Q: What does PBEsol ΔSCF on r2SCAN+rVV10 geometries give for an F atom (bonded to Mo, and to 2 Hf of the surface) of intact adsorbed MoF6 on bare monoclinic HfO2(001) (coverage 0.95 per nm²) (remark: not checked against measurements; the surface is metastable, as it has a lower form; partly dissociated, with a bond stretched by over 18%; at best metastable, as a reacted form is lower; a bond of the surface opens)?
A: The F 1s core-electron binding energy shift (ΔCEBE) relative to F bound to Mo in an isolated MoF6 molecule is -2.12 eV.